Computed values

Compound & System & Method & Remark & Adsorption energy before reaction (negative if bound) [eV] \\
\hline
(101) face of α-cristobalite (SiO₂) bearing 4.9 single silanols (≡Si–OH) per square nanometre & reaction Zn-O-H* + SiH(NMe2)3 → Zn-O-SiH(NMe2)2* + HNMe2 (next cycle's ligand exchange; following O-H* + ZnMe2 → O-ZnMe* + CH4 and then O-ZnMe* + H2O → O-Zn(OH)* + CH4; the grafted Zn is bonded to one O and one OH of the surface), 1.63 nm² surface cell & rev-vdW-DF2//r2SCAN+rVV10 & not checked against measurements; includes a rearrangement of the surface; other bonds change too; the reference surface relaxed to a lower form & -0.96 \\